DFT results

## BeZnS2 [P-4m2]
optB88-vdW results
calculated band gap: 3.22 eV

## Rb2AsOF5 [I4mm]
HISS results
calculated band gap: 6.52 eV